Calculated properties

Formula, Space group, Method, Remark, Energy of mixing from Li2Al2Se3Te and Ag2Al2Se3Te in the C2 structure [meV/atom]
triclinic Al2AgLiSe3Te, P1, r2SCAN+D3(BJ), doubtful: it includes the strain energy of another functional's geometry, -1.880